First-principles data

Task: estimate the PBEsol on HSE06 geometries result for a Pt-for-Si substitution (Pt_Si) in zinc-blende CSi (3C polytype, charge -1, spin 3/2, about Td symmetry, nucleus: C with 3 Si at 1.85 Å and 1 Pt at 2.07 Å, 2.07 Å from the atom with the most spin, mean of 4 alike).
Answer: isotropic ¹³C hyperfine coupling a 2.76 MHz, axial ¹³C hyperfine coupling b (A∥ = a + 2b) 5.26 MHz and net spin on the atom (in its Voronoi cell) 0.221 electrons